Computed values

Ba₃TaPb₂O₉ in P4/mmm, #123 / LDA (remark: doubtful: it includes the strain energy of another functional's geometry) / E_f -2.55 eV/atom
TiPtTe4 in P2/m / PBE+D3(BJ) / E_f -0.43 eV/atom
cubic lead titanate in Pm3̄m, #221 / PBE / E_f -2.31 eV/atom [expt.: PbTiO3 (distorted CaTiO3 type, P4mm): formation enthalpy -286.5 kcal/mol (298 K)]
AlB₅P₆ in P6̄2m, #189 / PBE+D3 / E_f 0.06 eV/atom
Ta₅MoC₆ in C2/m, #12 / SevenNet-0 (machine-learned potential) / E_f -0.52 eV/atom
BiRuO₃ in R3c, #161 / rSCAN (remark: doubtful: it includes the strain energy of another functional's geometry) / E_f -1.08 eV/atom
HoNi₄Ge₁₂ in Im3̄, #204 / PBE / E_f -0.18 eV/atom
LiFeSi₂ in Cmcm, #63 / PBE / E_f -0.13 eV/atom
tin monophosphide in F4̄3m, #216 / LDA / E_f 0.26 eV/atom
TiMo in Pm3̄m, #221 / LDA / E_f -0.08 eV/atom
Rb₂MgZnH₆ in Fm3̄m, #225 / PET-OMat-S (machine-learned potential) / E_f -0.13 eV/atom
Zr₃NbO₈ in Pmmm, #47 / SevenNet-l3i5 (machine-learned potential) / E_f -3.00 eV/atom
ordered Mg₀.₅Zn₀.₅Se in P3m1, #156 / SevenNet-l3i5 (machine-learned potential) / E_f -0.97 eV/atom
Mn₂NiZnAl₄ in Pmmm, #47 / WC (remark: doubtful: it includes the strain energy of another functional's geometry) / E_f -0.26 eV/atom
Nb₄Al₃C₆ in P6₃/mmc, #194 / PBEsol / E_f -0.39 eV/atom
Mg₂HgZnSe₄ in Cm, #8 / PBE+D3 (remark: doubtful: it includes the strain energy of another functional's geometry) / E_f -0.85 eV/atom
Bi₂Sb₂Se₃Te₃ in Pm, #6 / PBE+D3(BJ) / E_f -0.24 eV/atom
Ge₂InSbTe₅ in R3m, #160 / PET-OMAD-S (machine-learned potential) (remark: doubtful: it includes the strain energy of another functional's geometry) / E_f -0.14 eV/atom
TiNb₄N₅ in Immm, #71 / PBEsol / E_f -1.38 eV/atom
TaMoS₃Se in P3m1, #156 / MACE-MPA-0 (machine-learned potential) (remark: doubtful: it includes the strain energy of another functional's geometry) / E_f -0.88 eV/atom
Ag₃In₂CoO₆ in C2/m, #12 / LAK (remark: doubtful: it includes the strain energy of another functional's geometry) / E_f -1.29 eV/atom
ordered Ga₀.₅Al₁.₅O₃ in R32, #155 / PBEsol+D3 (remark: doubtful: it includes the strain energy of another functional's geometry) / E_f -2.83 eV/atom
Mg₂BePAs in P3m1, #156 / PET-OMAD-S (machine-learned potential) / E_f -0.43 eV/atom
HgCd₅Se₅Te in Cm, #8 / PBEsol / E_f -0.46 eV/atom